{"formula": "DyRuAsO", "sg": "P4/nmm", "case": "(100) facet, 4.0 Å thin film", "xc": "SOGGA", "net magnetic moment μ [μ_B/atom]": 1.25}
{"formula": "RhAu8", "sg": "I4/mmm", "case": "(001) facet, 4.1 Å thin film", "xc": "HSE06", "work function [eV]": 5.31}
{"formula": "Ni2AuCu8", "case": "(001)-oriented slab, approximately 11 Å thick, indexed in the unit cell of the ordered structure", "xc": "HSE03", "theoretical E_g [eV]": 0.00}
{"formula": "Ti4CN2", "sg": "P1", "xc": "HSE06", "remark": "doubtful: it includes the strain energy of another functional's geometry", "E_form [eV/atom]": -1.40}
{"formula": "TiNb2Mo4Al", "sg": "R-3m", "case": "neutral Al antisite on the Mo site (Al(Mo)) (14-fold site), 32-site supercell, all Δμ = 0 relative to the elemental phases", "xc": "LDA", "remark": "doubtful: it includes the strain energy of another functional's geometry", "formation energy [eV]": -0.48}
{"formula": "Sr2BiSbO2S3", "sg": "Cm", "xc": "PBEsol", "energy of mixing ΔE_mix (reference states: Sr2Sb2O2S3 and Sr2Bi2O2S3, both in space group C2/m) [meV/atom]": -0.130}
{"formula": "ordered In0.8Ga0.2P", "sg": "I-4m2", "case": "(100) facet, 6.1 Å thin film", "xc": "HSE06", "ionisation energy [eV]": 5.59}
{"formula": "YPd3Au4", "sg": "I4/mmm", "xc": "vdW-DF2", "remark": "doubtful: it includes the strain energy of another functional's geometry", "E_form [eV/atom]": -0.31}
{"formula": "Ta2CrS5Se", "sg": "Cm", "case": "substitutional Bi on the Se site (Bi(Se)), 1 in every 4 substituted", "xc": "r²SCAN+D3(BJ)", "unit cell dimension a [Å]": 5.713, "lattice parameter b [Å]": 9.820, "cell parameter along the c axis [Å]": 6.514, "volumetric strain based on volume per atom [%]": 0.719}
{"formula": "Cu2ZnO4", "sg": "Fd-3m", "xc": "r²SCAN", "unit cell dimension a [Å]": 8.282, "mass per unit volume [g/cm³]": 5.997, "average nearest-neighbor distance [Å]": 1.960, "average distance between Zn and its 4 nearest neighbours [Å]": 1.951}
{"formula": "Ag3PSe4", "sg": "Pmn2_1", "xc": "PBEsol", "E_form [eV/atom]": -0.07}
{"formula": "BaZn2Sb2", "sg": "I4/mmm", "case": "substitutional Si on the Sb site (Si(Sb)), 1 in every 10 substituted", "xc": "r²SCAN", "substitution energy [eV]": 1.16}
{"formula": "SrPtAl2", "sg": "R-3m", "xc": "r²SCAN", "mean atomic volume [Å^3/atom]": 23.0}
{"formula": "Mg2Zn2Al", "sg": "P4/mbm", "case": "(100) facet, 16.5 Å thin film", "xc": "HSE06", "theoretical E_g [eV]": 0.00}
{"formula": "Ti4MoNi", "sg": "P4/mmm", "case": "neutral Mo antisite on the Ti site (Mo(Ti)) (next to 4 Mo, 1 Ni and 9 Ti), 24-site supercell, all Δμ = 0 relative to the elemental phases", "xc": "N12", "remark": "doubtful: it includes the strain energy of another functional's geometry", "formation energy [eV]": -0.30}
{"formula": "Zr3Ti4NiSi8", "sg": "Pm", "case": "neutral Ni interstitial, 32-atom cell", "xc": "r²SCAN", "largest atomic shift in the host crystal [Å]": 1.283}